First-principles data

crystal  symmetry  case  functional  lattice parameter a [Å]  mean dopant–neighbour distance over the 3 closest atoms [Å]  relative change in volume per atom [%]
trigonal YGe₂SbTe₅  P3m1  As_Te defect (next to 3 Sb), 5% As substitution  rev-vdW-DF2  4.238  2.774  -1.095